Computed values

Fe3Al2Pb (P-3m1)
functional: WC
V/N: 13 Å³/atom